Calculated properties

With r2SCAN on HSE06 geometries, we obtain for a F–Mg defect pair (F_N–Mg_Ga) in GaN (0 charge state, S = 1/2, symmetry close to C1) (remark: this charge is never the stable one) a net spin magnetization summed over all F sites of 0.12 electrons, a net spin magnetization summed over all Ga sites of 0.49 electrons, a net spin magnetization summed over all Mg sites of 0.03 electrons and a net spin magnetization summed over all N sites of 0.36 electrons.
With BEEF-vdW on rescaled rev-vdW-DF2 geometries, we obtain for inward migration of F at the Si-terminated t-WSi2(112) surface (most weakly bound atom of a 4.8 atoms/nm² F adlayer (4 per cell), the rest remaining adsorbed, from its most stable subsurface site within 2.15 Å of the surface to its most stable site at a depth of 2.15–4.3 Å) (remark: not checked against measurements; a host atom moved far off its site) an overall activation energy (no ZPE) of 3.01 eV.
With HSE06 on r2SCAN geometries, we obtain for a Ga atom (bonded to 4 O at 1.75 to 1.91 Å) in amorphous Ga-Zn oxide (Ga:Zn = 5:1) (defect-free, quenched sample 4) (remark: such values missed their lab check; a learned potential made the glass) a gallium-71 quadrupolar coupling C_Q of -27.1 MHz.
Calculations on the 11 non-hydroxyl O atoms (those within 4 Å of the defect) at interstitial H (charge +1; as a hydroxyl; nearest metals In at 2.7 Å, Zn at 2.7 Å, In at 2.8 Å, In at 2.9 Å and In at 3.2 Å) in amorphous In-Zn oxide (In:Zn = 5:1) with r²SCAN (remark: not checked against measurements; a learned potential made the glass; includes a lasting rearrangement of the glass; without the cell's charged background, about 0.2 eV higher per unit of positive charge) yield an average O 1s XPS binding-energy shift (initial-state approximation, referenced to the same atoms without the defect) of -0.07 eV.
With HSE, we obtain for Ga-site W in InGaZnO4 in No. 10 (Ga and Zn ordered in rows, charge +1, spin 1, about Cs symmetry, nucleus: O with 1 W at 2.03 Å and 3 In at 2.21 to 2.26 Å, 2.03 Å from the atom with the most spin) a ¹⁷O A-tensor eigenvalue of smallest magnitude of -2.46 MHz, a ¹⁷O principal hyperfine coupling constant (middle by magnitude) of -2.85 MHz, a largest-magnitude principal value of the ¹⁷O hyperfine tensor of 6.69 MHz and a core-polarization contribution to the ¹⁷O isotropic hyperfine coupling constant of 2.96 MHz.
With LAK ΔSCF on r2SCAN geometries, we obtain for an In atom (neighbours O at 2.06, 2.08, 2.09, 2.19 and 2.41 Å; nearest metal Ga at 2.88 Å) in amorphous In-Ga-Zn oxide (In:Ga:Zn = 1:1:2) (defect-free, quenched sample 8) (remark: not checked against measurements; a learned potential made the glass) a ΔBE(In 3d) relative to the In mean in the defect-free film of 0.27 eV.
Calculations on an F atom (in F3S; bonded to S; F-S 1.70 Å) of reacted SF4 (split into F3S (on O) and F (on Hf)) on hydroxylated monoclinic HfO2 (-111) facet with 2.3 terminal OH and 2.3 μ-OH groups per nm² (θ = 0.76 nm⁻²) with HSE06 ΔSCF on r2SCAN+rVV10 geometries (remark: not checked against measurements; other products may be lower) yield a F 1s chemical shift referenced to gas-phase SF4, mean of 4 F bonded to S of -4.07 eV.
Calculations on a Zr–vacancy defect pair (Zr_Ga–V_O) in β-Ga2O3 in No. 12 (Ga site with 6 O neighbours at a mean 2.00 Å and O site with 3 Ga neighbours at a mean 1.87 Å, magnetic moment 0 μ_B at q = +1 and 1 μ_B at q = 0) with HSE (remark: the pair isn't bound at some charges; the host also self-traps holes; such values missed their lab check) yield an emission linewidth at 0 K for hole capture by the 0 charge state of 0.48 eV.